DFT results

With MACE-MPA-0 (machine-learned potential), we obtain for Ga substituting for In in In2Si2O7 (space group Fd-3m) (1 in 8) an energy of substitution of -0.5 eV.
With GGA-PBEsol, we obtain for neutral Ti on the Ga site (Ti_Ga) (next to 1 Hf and 8 Ti) in HfTi₃Ga₂ (space group Pmc2₁, no. 26) (24-atom host supercell) a DOS near E_F (about ±0.4 eV) of 1.203 states/eV per atom.
With HSE06, we obtain for the (100) In₃Al₂AsSb₄ surface (space group C2, no. 5) (14.9-Å-thick slab) an average nearest-neighbor distance of 2.660 Å, a slab thickness d between the centres of the outermost atoms of 13.72 Å and a shortest nearest-neighbor distance of 2.482 Å.
Calculations on the (100) Y₂Cu₂Ga surface (space group Immm, no. 71) (4.1-Å-thick slab) with HSE06 yield a DOS near E_F (about ±0.2 eV) of 0.565 states/eV per atom.